Calculated properties

- a-InZnO (In:Zn = 1:2), O atom (bonded to 1 In and 3 Zn at 1.96 to 2.23 Å) (the lower in coupling of 2 such), defect-free, melt-quenched sample 4: r2SCAN with semicore states (remark: such values missed their lab check; a learned potential made the glass; the sign means little, as η is near 1) quadrupole coupling C_Q of ¹⁷O 2.23 MHz
- chlorine-on-oxygen substitutional defect in amorphous indium-gallium-zinc oxide (In:Ga:Zn molar ratio of 4:2:3), mean value over the sites: HISS + transition-state theory with r2SCAN prefactors (remark: a learned potential made the glass; not checked against measurements; a lower hop is often missed; one hop doesn't show how mobile it is) log10 of the lowest-barrier hop's rate per second (charge +1, Cl moves to another place, at 100 °C) -9.1, log10 of the lowest-barrier hop's rate per second (charge +1, Cl moves to another place, at 250 °C) -2.9, log10 of the lowest-barrier hop's rate per second (charge +1, Cl moves to another place, at 400 °C) 0.5
- bare Ge(100), with buckled dimers (p(2×2)), N atom (in C6H18N3Ti; bonded to 2 C and Ti, and to Ge of the surface) of the adsorbed product of the step Ti(NMe2)4 → Ti(NMe2)3* + NMe2*, coverage 0.78 per nm²: r2SCAN ΔSCF on r2SCAN+rVV10 geometries (remark: its lab check passed, but had no case like this; the product may have lower forms) core-level N 1s binding energy (from the vacuum level of the adsorbate-free surface, calibrated to one measured line) 403.88 eV
- A-lanthanum(III) oxide, Co dopant on a La site, net spin moment: 2 μB for charge -2, 1 μB for charge -3: r²SCAN (remark: it has rearranged away from the named sites; the host also self-traps holes; such values missed their lab check) emission width at 0 K (hole capture at charge -3) 0.46 eV
- a-GaZnO (Ga:Zn = 2:1), O atom (bonded to 2 Ga and 1 Zn; 2.71 Å from the defect) at an O vacancy holding one H (charge -1; as H on metal; the missing O was bonded to 3 Ga; nearest metals Ga at 1.5 Å, Ga at 2.0 Å, Zn at 2.7 Å, Ga at 2.8 Å and Zn at 3.4 Å): HSE06 on r2SCAN geometries (remark: such values missed their lab check; a learned potential made the glass; metals trap two of the electrons) quadrupole coupling C_Q of ¹⁷O -5.19 MHz
- ferroelectric LN, Ca dopant on a Li site: r²SCAN (remark: this charge state isn't settled) distance from the Ca atom to its nearest neighbour, O (charge 0) 2.18 Å, displacement of the Ca atom from the lattice site (charge 0) 0.32 Å
- a shorted capacitor of wurtzite Al0.75Y0.25N (0001) between N-ended HfN(111) electrodes, 8 cation planes thick, ordered alloy with zigzag chains of the rarer cation, rock-salt HfN strained to fit the film, abrupt single-domain model: LDA on r2SCAN+rVV10 geometries (remark: the same calculation in r2SCAN+rVV10 missed its lab check; an electrode reconstructed; includes any change in the interface's bonding) change in the electron barrier on polarization switching (pointing away from the electrode minus toward it) 0.73 eV
- amorphous In-Ga-Zn oxide (In:Ga:Zn = 3:2:1), O atom (bonded to 3 In and 1 Zn; to 3 In without the defect; 3.82 Å from the defect) at interstitial H (charge +1; as a hydroxyl; nearest metals Zn at 2.4 Å, In at 2.6 Å, Zn at 2.8 Å, Ga at 3.2 Å and Ga at 3.4 Å): r²SCAN (remark: not checked against measurements; a learned potential made the glass; without the cell's charged background, about 0.2 eV higher per unit of positive charge; with the core hole its sign may differ) initial-state O 1s binding-energy shift (relative to its element's mean in the defect-free film) 0.22 eV, initial-state O 1s binding-energy shift (relative to the same atom without the defect) 0.94 eV
- Mg segregated at the fcc Ir Σ5 (310)[001] symmetric tilt GB, Ir-site substitution, solute areal density 4.28 nm⁻²: r²SCAN (remark: the solute changed the boundary's structure) shortest Mg-Ir distance 2.73 Å, Bader charge of the Mg solute 1.66 e, expansion normal to the boundary, relative to the clean one 0.02 Å
- zinc-blende Si<sub>0.5</sub>Ge<sub>0.5</sub> (#216), Fe dopant on a Si site, an ordered alloy, charge -2, spin 2, about Td symmetry, nucleus: Ge with 4 Si at 2.40 Å, 8.21 Å from the atom with the most spin, mean of 24 alike: PBEsol on HSE06 geometries (remark: a mean over unlike nuclei or directions; the isotropic part lacks core polarization) isotropic ⁷³Ge hyperfine coupling a 0.31 MHz, axial ⁷³Ge hyperfine coupling b (A∥ = a + 2b) -0.01 MHz
- hydroxylated (101) face of α-cristobalite SiO<sub>2</sub> with 4.9 OH nm⁻² present as single silanols, band of the bend of OH bonded to Si (mixed with the Si-O stretch of OH bonded to Si; motion of the slab's own bonds; one mode per cell) at the reacting site before the step O-H* + GaMe3 → O-GaMe2* + CH4, 1.6 nm² supercell: r2SCAN+rVV10 (remark: such values missed their lab check in r2SCAN+rVV10) harmonic wavenumber 983 cm-1
- LiNbO3-type lithium metatantalate, Be dopant on a Ta site: HSE06 (remark: a charge may not be stable; the host's gap is unsure) transition level above valence band (+2/+1) 1.81 eV, transition level below conduction band (+2/+1) 3.62 eV, transition level above valence band (+1/0) 2.05 eV, transition level below conduction band (+1/0) 3.38 eV
- rearranged form of fluorinated α-Al2O3(1-102), with terminal F and bridging F, after replacing 4.9 O per nm² by 2 F each, surface unit cell of 1.22 nm²: r2SCAN+rVV10 (remark: a rebuilt layer, which a real surface needn't reach) mean Bader charge before the modification (surface Al bonded to 1 F of the added atoms) 2.60 e, mean Bader charge after the modification (surface Al bonded to 1 F of the added atoms) 2.62 e, mean length of the intact back bonds to F, O before the modification (surface Al bonded to 1 F of the added atoms) 1.836 Å, mean length of the intact back bonds to F, O after the modification (surface Al bonded to 1 F of the added atoms) 1.869 Å
- H interstitial near the Si(001) interface with Al<sub>2</sub>O<sub>3</sub>, 0.2 Å into the amorphous Al2O3 from interface 1, the upper (001) face of Si against Al2O3, bonded to 1 O at charge +1, bonded to 1 Si at charge -1, Fermi level at the VBM of Si, against H2 molecules: HSE06 (remark: one site in one model; includes a wider rearrangement of the stack; not converged with the cell's size; its depth differs with its charge; not checked against measurements) formation energy (charge +1) -0.28 eV
- gallium(III) nitride, W dopant on a Ga site, q = +1, spin state 2S = 2: r²SCAN displacement of W from the lattice site 0.09 Å
- reaction CH3* → CH2* + H* on Si-terminated CoSi2(111) precovered with 5.4 CH3 per nm², 1.12 nm² surface supercell: harmonic transition-state theory on optB88-vdW//rev-vdW-DF2 (remark: the same calculation in rev-vdW-DF2 missed its lab check on clean surfaces' barriers; the surface itself rearranges; counts from the reactant's rearranged layer) log10 of the backward rate constant in s⁻¹ (300 °C, per site at unit coverages) 7.6
- non-crystalline In–Ga–Zn oxide with [In]:[Ga]:[Zn] = 2:3:1, Ga atom (bonded to 5 O at 1.84 to 2.29 Å) (the lower in coupling of 2 such), defect-free, melt-quenched sample 7: r2SCAN with semicore states (remark: such values missed their lab check; a learned potential made the glass) quadrupole coupling C_Q of ⁷¹Ga -29.4 MHz
- adsorbate-free Ag (111) facet, C atom (in C2H5; bonded to 3 H and C) of the adsorbed product of the step ZnEt2 → ZnEt* + Et*, coverage = 0.87/nm2: r2SCAN+rVV10 (remark: the product may have lower forms) shortest bond length C-H 1.09 Å, longest bond length C-H 1.10 Å, bond length C-C 1.52 Å, height above the adsorbate-free surface's top heavy atom 3.0 Å
- the gas-phase protolysis TaH2Cl3 + H2 → TaH3Cl2 + HCl: PBE0-D3(BJ)//ωB97X-D3(BJ) (remark: the same calculation in ωB97M-V missed its lab check on transition metals' reaction enthalpies) reaction enthalpy at 298 K 138.2 kJ/mol
- beta-trisilicon tetranitride (#176), Mg dopant on a Si site complexed with O at an interstitial site, charge -1, spin 1/2, about Cs symmetry, nucleus: N with 1 O at 1.34 Å, 2 Si at 1.79 Å and 1 Mg at 2.22 Å, 1.34 Å from the atom with the most spin: r2SCAN on HSE06 geometries (remark: in a test radical the isotropic part was over 25% off the all-electron value) isotropic ¹⁴N hyperfine coupling a 19.0 MHz, axial ¹⁴N hyperfine coupling b (A∥ = a + 2b) 14.1 MHz
- non-crystalline SiCN hydrogenated to 21 at.% H (cell formula Si<sub>46</sub>N<sub>32</sub>C<sub>26</sub>H<sub>28</sub>), reaction Si-H + H2 → Si-H + H2 of one molecule with one Si-H bond, r(Si–H) = 1.47 Å, one bond selected for low E<sub>TS</sub>, attacked Si CN = 1 (H) + 2 (N) + 1 (C), leaving H CN = 1 (Si): PBE0-D3(BJ) on r2SCAN+rVV10 geometries (remark: the glass is a bond-switching model; this glass's gap and easiest reactions may be those of defects; the highest of 2 saddles; the H passes by way of another atom) calculated gap of the cell at Γ (at the transition state) 4.50 eV
- wurtzite-type ZnO with calcium substituted on 8.33% of the cation sites, (0001) film, equibiaxial strain 0%, one SQS realization (Zn<sub>44</sub>Ca<sub>4</sub>O<sub>48</sub>), lowest unconstrained path found for polarization switching in 48 f.u.: r²SCAN (remark: not checked against measurements) switching barrier 53.7 meV per formula unit
- ordered Hf<sub>0.5</sub>Zr<sub>0.5</sub>O<sub>2</sub> (#7), Al dopant on a Hf site complexed with a Ti dopant on a Hf site, polar orthorhombic phase, Hf and Zr in alternate (001) planes, charge -1, atom: Ti with 7 O at 1.88 to 2.60 Å, part of the defect: r2SCAN ΔSCF (remark: such values missed their lab check, which had only other elements) core-level Ti 2p binding-energy shift (relative to Ti on Hf's site at charge 0) -0.38 eV, initial-state part of the Ti 2p shift (relative to Ti on Hf's site at charge 0) -0.50 eV, final-state (screening) part of the Ti 2p shift (relative to Ti on Hf's site at charge 0) 0.12 eV
- amorphous In-Ga-Zn oxide (In:Ga:Zn = 2:1:3), In atom (bonded to 5 O and 1 H; to 6 O without the defect; 2.12 Å from the defect) at an O vacancy holding one H (charge -1; as H on metal; the missing O was bonded to 1 In and 3 Zn; nearest metals Zn at 2.0 Å, Zn at 2.2 Å, In at 2.2 Å, Zn at 2.4 Å and Zn at 3.2 Å): HSE06 on r2SCAN geometries (remark: such values missed their lab check, which had only other elements; a learned potential made the glass; it may ionize in a larger cell; metals trap two of the electrons, and in HSE06 such forms are almost never as stable as charge +1) quadrupole coupling C_Q of ¹¹⁵In -188 MHz